First-principles data

## Mo(NH₂)Br₄* decomposition to Mo(NH)Br₄* + H* over Mo/N-terminated β-Mo₂N(001)
r2SCAN+rVV10//rev-vdW-DF2 results
remark: the same calculation in rev-vdW-DF2 missed its lab check; may include the slab's own magnetism
energy barrier for the surface reaction from the adsorbed initial state: 1.65 eV